[DFT (r2SCAN)] Zr2RuPtSb2 (I-42d): 11 component of the elastic stiffness tensor in Voigt notation = 236 GPa, 12 component of the elastic stiffness tensor in Voigt notation = 107 GPa, 13 component of the elastic stiffness tensor in Voigt notation = 106 GPa, 33 component of the elastic stiffness tensor in Voigt notation = 239 GPa, 44 component of the elastic stiffness tensor in Voigt notation = 70.8 GPa, 66 component of the elastic stiffness tensor in Voigt notation = 69.6 GPa
[DFT (r2SCAN)] LaY2TaO7 (Cmcm), at 600 K: phonon frequency below which 50% of the heat is carried = 65 cm⁻¹, phonon frequency below which 90% of the heat is carried = 300 cm⁻¹
[DFT (r2SCAN)] Zn₂NF (Pna2₁): F_vib(50 K) = 54 meV per atom, F_vib(100 K) = 50 meV per atom, F_vib(200 K) = 34 meV per atom, F_vib(298 K) = 10 meV per atom, F_vib(600 K) = -103 meV per atom, F_vib(1000 K) = -309 meV per atom
[DFT (r2SCAN)] Ag₂AlAsSe₄ (I4̄): powder SHG coefficient = 46.8 pm/V, d_max for E(2ω) ∥ E(ω) = 64.0 pm/V, Miller δ = 0.092 pm/V
[r2SCAN+rVV10] GeS (P6₃mc), temperature: 300 K: a-axis lattice thermal conductivity = 6.3 W/(m K), phonon thermal conductivity along b = 6.3 W/(m K), c-axis phonon thermal conductivity kph = 1.4 W/(m K); vs lab value: GeS (Pnma): thermal conductivity 2 W/(m K) (single crystal, 298 K, approximate)
[r2SCAN+rVV10 and r2SCAN] Ge₂Se₃S (Cm): mean energy of the longitudinal polar phonons = 35 meV
[r2SCAN+U and HSE06] CaFe₂Ti₂(PO₄)₆ (R3): 11 component of the elastic stiffness tensor in Voigt notation = 110 GPa, 12 component of the elastic stiffness tensor in Voigt notation = 1.3 GPa, 13 component of the elastic stiffness tensor in Voigt notation = 50.9 GPa, 33 component of the elastic stiffness tensor in Voigt notation = 159 GPa, 44 component of the elastic stiffness tensor in Voigt notation = 60.1 GPa, 14 component of the elastic stiffness tensor in Voigt notation = -7.6 GPa
[HSE06 + SOC] ScGaO₃ (P6₃cm), p-type carriers: S (900 K, doping 1e+18 cm⁻³) = 857 μV/K, S (900 K, doping 1e+19 cm⁻³) = 659 μV/K, S (900 K, doping 1e+20 cm⁻³) = 461 μV/K, S (900 K, doping 1e+21 cm⁻³) = 262 μV/K
[HSE06 + SOC] BaAu₂O₄ (I4₁/a), p-type carriers: maximum power factor divided by relaxation time at 300 K = 14 ×10¹⁰ W/(m K² s), maximum power factor divided by relaxation time at 600 K = 22 ×10¹⁰ W/(m K² s), maximum power factor divided by relaxation time at 900 K = 26 ×10¹⁰ W/(m K² s)
[DFT (r2SCAN)] AsSO₅ (P1̄) (remark: has imaginary modes; without LO-TO splitting): highest-frequency Γ mode without LO–TO splitting = 1150 cm⁻¹
[r2SCAN and r2SCAN+rVV10] SrCaAuSb (F4̄3m) (remark: signs depend on the cell's orientation): electro-optic tensor element r41 = 1.11 pm/V
[DFT (r2SCAN)] YNiGa₅ (P4/mmm): λep = 0.48, percentage of the electron-phonon coupling constant λ from the three lowest branches = 31 %, superconducting critical temperature Tc = 0.82 K, superconducting Tc from anisotropic theory = 0.86 K, Tc (McMillan) = 0.94 K, superconducting transition temperature from the Allen–Dynes formula = 0.96 K